Computed values

Within r2SCAN meta-GGA, TiFe$_{6}$Sn$_{6}$ (space group P6/mmm, no. 191) (remark: not the ground state) is found to have a N(E) within ~0.4 eV of E$_{F}$ of 0.445 states/eV per atom, a spin polarization P close to the Fermi level of -25.08 % and a maximum site-projected spin moment of 2.659 μ_B.
Cd substituting for Si in Hf2Si (space group I4/mcm) (25% Cd) was studied in N12, where its N(E) within ~0.4 eV of E$_{F}$ equals 0.733 states/eV per atom.